At the DFT-PBEsol level, MnCoS$_2$ [R-3m, No. 166] shows a total magnetic moment per atom of 1.1 Bohr magnetons per atom.

At the DFT-PBE level, the (10-10) NiAs-type chromium antimonide surface [P6$_3$/mmc, No. 194] (13.9 Å film) shows a total magnetic moment per atom of 1.4 Bohr magnetons per atom.

At the optB88-vdW level, the (110) surface of bcc Fe [Im-3m] (22.0 Å film) shows a total magnetic moment per atom of 2.3 Bohr magnetons per atom.

At the DFT-r2SCAN level, CoFe [Cmmm, No. 65] shows a total magnetic moment per atom of 2.3 Bohr magnetons per atom. As measured, CoFe (Pm-3m) has a saturation moment per atom of 2.5 μB (0 K).

At the DFT (LDA) level, MnFe [Pm-3m, No. 221] shows a total magnetic moment per atom of 1.5 Bohr magnetons per atom.

At the DFT-PBE level, RhCo3 [P-6m2] shows a total magnetic moment per atom of 1.4 Bohr magnetons per atom.

At the DFT-PBE level, RhCoAl$_2$ [P4/mmm, No. 123] shows a total magnetic moment per atom of 0.1 Bohr magnetons per atom.

According to DFT-PBE, CoSbO4 [I-4m2] (remark: doubtful) has a total magnetic moment per atom of 0.2 Bohr magnetons per atom.

According to DFT-r2SCAN, a sheet of Mn2SbPSe6 [R3] (2 layers) has a total magnetic moment per atom of 0.8 Bohr magnetons per atom.

At the DFT-r2SCAN level, the (110) surface of PdNi3 [Pmmm] (8.3 Å film) shows a total magnetic moment per atom of 0.7 Bohr magnetons per atom.

According to DFT-PBEsol, the (110) MnCoNi$_2$ surface [F-43m, No. 216] (7.9 Å film) has a total magnetic moment per atom of 1.6 Bohr magnetons per atom.

According to r²SCAN+rVV10, the (100) AgCoGaO$_3$ surface [Pmn2$_1$, No. 31] (4.0 Å film) has a total magnetic moment per atom of 0.5 Bohr magnetons per atom.

According to DFT-PBE, CePtSi$_2$ [Cmcm, No. 63] has a total magnetic moment per atom of 0.1 Bohr magnetons per atom.

At the DFT (LDA) level, the (010) FeCoNi surface [Imm2, No. 44] (5.2 Å film) shows a total magnetic moment per atom of 1.6 Bohr magnetons per atom.

At the DFT (LDA) level, VSn$_2$S$_3$Se$_3$ [Cm, No. 8] shows a total magnetic moment per atom of 0.1 Bohr magnetons per atom.

At the DFT-PBE level, the (11-20) NiPt surface [R-3m, No. 166] (6.8 Å film) shows a total magnetic moment per atom of 0.6 Bohr magnetons per atom.

According to PW91, the (111) L12 Fe$_3$Pt surface [Pm-3m, No. 221] (8.6 Å film) has a total magnetic moment per atom of 2.2 Bohr magnetons per atom.

At the DFT-r2SCAN level, the (0001) surface of Mn3Sn [P63/mmc] (4.3 Å film) shows a total magnetic moment per atom of 2.9 Bohr magnetons per atom.

At the DFT-r2SCAN level, Na$_2$MgMn$_3$O$_8$ [R-3m, No. 166] shows a total magnetic moment per atom of 0.6 Bohr magnetons per atom.

At the DFT-PBE level, Fe2CoPd [P4/mmm] shows a total magnetic moment per atom of 2.0 Bohr magnetons per atom.

According to AM05, LuFeGaO$_4$ [Cm, No. 8] has a total magnetic moment per atom of 0.6 Bohr magnetons per atom.

According to WC, the (100) surface of CrTaO4 [Pmn21] (4.5 Å film) has a total magnetic moment per atom of 0.5 Bohr magnetons per atom.

According to DFT-PBE, the (110) CsCl-type AlFe surface (8.0 Å film) has a total magnetic moment per atom of 0.7 Bohr magnetons per atom.

According to DFT-PBE, the (010) FeCoB$_2$ surface [P2$_1$/m, No. 11] (4.5 Å film) has a total magnetic moment per atom of 0.3 Bohr magnetons per atom.